MgAs2O6 (P-31m), (11-20) surface, 4.8 Å film / HSE06 / surface energy per unit area 1.23 J m⁻²
(110) cobalt chromate surface (Cmcm), 4.5 Å thick layer / PBEsol (remark: doubtful) / surface energy per unit area 0.50 J m⁻²
(100) intermetallic ZrIrCu surface (Cmcm), 6.3 Å thick layer / HSE03 (remark: doubtful: it includes the strain energy of another functional's geometry) / surface energy per unit area 2.02 J m⁻²
(110) intermetallic CaAgGa4 surface (C2/m), 5.1 Å thick layer / PET-OMAD-S (machine-learned potential) / surface energy per unit area 0.67 J m⁻²
Ga5Ge (gallium germanide) (Cmmm), (010) face, 11.9 Å thick layer / HISS (remark: doubtful: it includes the strain energy of another functional's geometry) / surface energy per unit area 0.57 J m⁻²
Mg6Ga2N (magnesium gallium nitride) (Fm-3m), (111) face, 9.9 Å thick layer / r2SCAN+D3(BJ)+SOC (remark: doubtful: it includes the strain energy of another functional's geometry) / surface energy per unit area 0.96 J m⁻²
Mg4CuO5 (magnesium copper oxide) (I4/mmm), (110) face, 6.3 Å thick layer / r2SCAN / surface energy per unit area 0.99 J m⁻²
(110) intermetallic Mg3Zn2In surface (P4/mmm), 4.6 Å thick layer / PBEsol+D3 (remark: doubtful: it includes the strain energy of another functional's geometry) / surface energy per unit area 1.08 J m⁻²
(100) Sc3Se2S surface (Immm), 3.7 Å thick layer / LDA (remark: doubtful: it includes the strain energy of another functional's geometry) / surface energy per unit area 1.07 J m⁻²
Hf3Ir2RhAl3 (P-62m), (10-10) surface, 18.6 Å film / MACE-MPA-0 (machine-learned potential) / surface energy per unit area 1.97 J m⁻²
(100) silver thioarsenate surface (Pmn21), 3.9 Å thick layer / HSE06 / surface energy per unit area 0.32 J m⁻²
(101) intermetallic Ir4Cu surface (I4/m), 9.6 Å thick layer / MACE-MPA-0 (machine-learned potential) / surface energy per unit area 2.66 J m⁻²
IrIn2O6 (iridium indium oxide) (P42/mnm), (001) face, 9.8 Å thick layer / HSE06 (remark: doubtful: it includes the strain energy of another functional's geometry) / surface energy per unit area 1.50 J m⁻²
Fe3B4 (iron boride) (Immm), (010) face, 4.4 Å thick layer / r2SCAN (remark: doubtful: it includes the strain energy of another functional's geometry) / surface energy per unit area 2.75 J m⁻²
(001) intermetallic Sr3Zn3Ga surface (P-1), 14.6 Å thick layer / PET-MAD-S 1.6 (machine-learned potential) (remark: doubtful: the cell's symmetry or starting geometry may have kept it from a lower structure) / surface energy per unit area 0.74 J m⁻²
MgLaNiAl (Cmc21), (110) surface, 4.0 Å film / PBEsol / surface energy per unit area 1.19 J m⁻²
(10-10) intermetallic Ba2LaAg6 surface (P6/mmm), 7.2 Å thick layer / r2SCAN+SOC (remark: doubtful: it includes the strain energy of another functional's geometry) / surface energy per unit area 0.71 J m⁻²
(11-20) In3Al2N2P3 surface (R3m), 3.8 Å thick layer / optB88-vdW (remark: doubtful: it includes the strain energy of another functional's geometry) / surface energy per unit area 0.82 J m⁻²
Na3CrO4 (I-42m), (100) surface, 5.0 Å film / PBEsol / surface energy per unit area 0.64 J m⁻²
(110) neptunium monoselenide surface (Fm-3m), 10.1 Å thick layer / LDA (remark: doubtful: it includes the strain energy of another functional's geometry) / surface energy per unit area 1.50 J m⁻²
IrSb2 (iridium antimonide) (P21/c), (010) face, 13.1 Å thick layer / PBEsol / surface energy per unit area 1.29 J m⁻²
(110) intermetallic Ti2CoCu surface (Fm-3m), 8.4 Å thick layer / EAM (force field) / surface energy per unit area 1.65 J m⁻²
(101) intermetallic FeBi2 surface (I4/mcm), 8.7 Å thick layer / r2SCAN (remark: doubtful: it includes the strain energy of another functional's geometry) / surface energy per unit area 0.31 J m⁻²
Y2RhAl4Ge2 (yttrium rhodium aluminum germanide) (I4/mmm), (001) face, 9.8 Å thick layer / PET-OMat-S (machine-learned potential) / surface energy per unit area 0.83 J m⁻²